Computed values

gas-phase dissociation BMe3(NCMe) → BMe3 + MeCN, NCMe: acetonitrile / B2GP-PLYP-D3(BJ)//ωB97X-D3(BJ) (remark: not checked against measurements) / bond dissociation energy at 0 K: 0.13 eV
transition state of the gas-phase protolysis Rh(CH2CHCHCH2)Cp + N2H4 → Rh(CH2CHCHCH2)(NH2NH) + CpH, on the S = 0 spin surface / ωB97X-D3(BJ) / Rh-C distance (breaking bond): 2.50 Å / Rh-C Mayer bond order (breaking bond): 0.58 / H-N distance (breaking bond): 1.37 Å / H-N Mayer bond order (breaking bond): 0.31 / Rh-N distance (forming bond): 2.03 Å / Rh-N Mayer bond order (forming bond): 0.84
amorphous In-Ga-Sn-Zn oxide (In:Ga:Sn:Zn = 2:1:1:2) / DFT (r2SCAN) (remark: a learned potential made the glass; not checked against measurements; sensitive to soft modes) / ionic part of the static dielectric constant: 11.1
amorphous Ga2O3, O atom (neighbours Ga at 1.84 Å (which has 4 O), Ga at 1.92 Å (5 O), Ga at 1.93 Å (3 O); 2.7 Å from the defect) at an O vacancy (charge +1; the missing O was bonded to 3 Ga; nearest metals Ga at 1.9 Å, Ga at 2.3 Å, Ga at 2.5 Å, Ga at 2.7 Å and Ga at 2.9 Å) / DFT (r2SCAN) (remark: a learned potential made the glass; the structure isn't a minimum in HSE06; this form is never the stable one in HSE06) / net s spin on the atom (in its PAW sphere): 0.014 electrons / net p spin on the atom (in its PAW sphere): 0.050 electrons
reaction Al(CH2CHCH2)(N(CH3)2)2* → Al(N(CH3)2)2* + CH2CHCH2* on Al/Co-terminated CoAl(110) / harmonic transition-state theory on optB88-vdW//rev-vdW-DF2 (remark: the same calculation in rev-vdW-DF2 missed its lab check on barriers) / log10 of the backward rate constant in s⁻¹ (300 °C, per site at unit coverages): 6.1 / log10 of the reaction probability per collision from the gas (300 °C): 0.0
vacuum-separated ZrO2 (001) slab containing 6 cation layers and constructed from the monoclinic structure (space group P21/c), each surface carrying 1 added NH3 per 27 Å² / r2SCAN+rVV10 (remark: not checked against measurements; sensitive to the arrangement of H; the k-mesh can miss a band edge) / electron affinity (from the bulk band edge, mean of both faces): 2.37 eV
Pt_Mo in Mo(111) (site depth 2.5 Å) / r2SCAN+rVV10 on rescaled rev-vdW-DF2 geometries (remark: the same calculation in rev-vdW-DF2 missed its lab check on pure metals) / substitution energy (Pt taken from solid Pt, Mo returned to solid Mo): 0.54 eV / segregation energy (from the like site 5.2 Å deep, negative if this site is favored): 0.00 eV
Fe [Im-3m], in shear on (112) along [-1-11], other stresses relaxed / DFT (PBEsol) (remark: this method missed its lab check; functionals differ widely for this metal) / ideal shear strength (first peak of the true stress): 8.84 GPa / ratio of the ideal strength to the shear modulus: 0.098